DFT results

Crystal, System, Theory, Remark, Thermochemical reaction threshold ΔE(0 K) [eV]
dissociative electron attachment to gas-phase AlCl2(SH) producing AlCl2⁻ and SH, -, ωB97M-V//ωB97X-D3(BJ), not checked against measurements, 1.61
gas-phase dissociative ionization e⁻ + Si(OMe)3(OtBu) → Si(OMe)3⁺ + OtBu + 2 e⁻, -, r2SCAN-D4//ωB97X-D3(BJ), not checked against measurements, 11.29
gas-phase ion-pair formation e⁻ + Mo(NtBu)2H2 → Mo(NtBu)2H⁺ + H⁻ + e⁻, -, ωB97M-V//ωB97X-D3(BJ), not checked against measurements, 8.92
gas-phase dissociative electron attachment e⁻ + SiF4(NMe3) → SiF3(NMe3)⁻ (as loosely held pieces) + F, -, r2SCAN-D4//ωB97X-D3(BJ), not checked against measurements, 4.98
the gas-phase ion-pair formation e⁻ + TiF2Cl → TiF2⁺ + Cl⁻ + e⁻, -, r2SCAN-D4//ωB97X-D3(BJ), not checked against measurements, 9.22
"e + PtBr(CO) → Br + Pt(CO)+ + 2e (dissociative ionization, gas phase)", -, B2GP-PLYP-D3(BJ)//ωB97X-D3(BJ), not checked against measurements, 11.86
gas-phase dissociative electron attachment e⁻ + Sn(NHMe)(NEtMe) → Sn(NEtMe) + NHMe⁻, -, PBE0-D3(BJ)//ωB97X-D3(BJ), not checked against measurements, 2.51
GaCl + O⁺ + 2e⁻ channel in the electron ionization of gas-phase GaOCl, -, CCSD(T)//ωB97X-D3(BJ), not checked against measurements, 16.66
dissociative electron capture by gaseous CH2FCH2F to give CH2FCHF + H⁻, "parent molecule: 1,2-difluoroethane", B2GP-PLYP-D3(BJ)//ωB97X-D3(BJ), not checked against measurements, 3.61
reaction AsO2H(g) + e⁻ → AsO2⁻(g) + H(g), -, ωB97M-V//ωB97X-D3(BJ), not checked against measurements, -1.14
gas-phase dissociative electron attachment e⁻ + ZnMeBr → ZnMe + Br⁻, -, B2GP-PLYP-D3(BJ)//ωB97X-D3(BJ), not checked against measurements, 0.85
SiCl3CHSiCl3 + H⁺ + 2e⁻ channel in the electron ionization of gas-phase CH2(SiCl3)2, parent molecule: bis(trichlorosilyl)methane, PBE0-D3(BJ)//ωB97X-D3(BJ), not checked against measurements, 17.77